First-principles data

WC run on orthorhombic Pt₂VSi₃ [Pmc2₁] (remark: doubtful: it includes the strain energy of another functional's geometry) finished: formation energy = -0.67 eV atom⁻¹
DFT-PBEsol run on trigonal TaBSn₂ [P3m1] finished: formation energy = 0.48 eV atom⁻¹
DFT-r2SCAN run on tetragonal Ti₂PbBaO₆ [P4/mmm] (remark: doubtful: it includes the strain energy of another functional's geometry) finished: formation energy = -2.99 eV atom⁻¹
optB88-vdW run on trigonal ordered SnS₁.₄Se₀.₆ [P3m1] (remark: doubtful: it includes the strain energy of another functional's geometry) finished: formation energy = -0.53 eV atom⁻¹
PET-MAD-S 1.6 (machine-learned potential) run on In2AsSb [P-4m2] finished: formation energy = 0.00 eV atom⁻¹
DFT-PBE run on hexagonal Al₉Mn₃P [P6₃/mmc] finished: formation energy = -0.26 eV atom⁻¹
LAK run on Nb3AsP2 [Fdd2] (remark: doubtful: it includes the strain energy of another functional's geometry) finished: formation energy = -0.92 eV atom⁻¹
PET-OMAD-S (machine-learned potential) run on monoclinic ordered PtGe₀.₃₇₅Si₀.₆₂₅ [Pm] finished: formation energy = -0.65 eV atom⁻¹
rev-vdW-DF2 run on trigonal GePb₂C₃ [P3m1] finished: formation energy = 0.98 eV atom⁻¹
MACE-MPA-0 (machine-learned potential) run on tetragonal Zr₂SnBaO₆ [I-42m] finished: formation energy = -2.93 eV atom⁻¹
MACE-MPA-0 (machine-learned potential) run on 4H-SiC, initially P63mc, polymorph 2 finished: formation energy = -0.28 eV atom⁻¹ [experiment: formation enthalpy = -66.6 kJ/mol (4H)]
PET-OMat-S (machine-learned potential) run on rhombohedral Ni₃Co₃Fe₂ [R-3m] finished: formation energy = 0.06 eV atom⁻¹
rev-vdW-DF2 run on hexagonal B₃N₂P [P-6m2] finished: formation energy = -0.11 eV atom⁻¹
DFT-PBE run on hexagonal Zn₂NiFe₂Y [P6/mmm] finished: formation energy = -0.11 eV atom⁻¹
revPBE run on tetragonal InYAg₂Se₄ [I-4] finished: formation energy = -0.73 eV atom⁻¹
DFT-PBE run on CdMnTe2 [I-42d] (remark: not the ground state) finished: formation energy = -0.27 eV atom⁻¹